DFT-LDA run on ordered BaSc2Hf0.5Zr0.5O6 [Pm] (remark: doubtful: it includes the strain energy of another functional's geometry) finished: energy of mixing ΔE_mix (reference states: BaSc2HfO6 and BaSc2ZrO6, both in space group Pmc21) = 0.162 meV/atom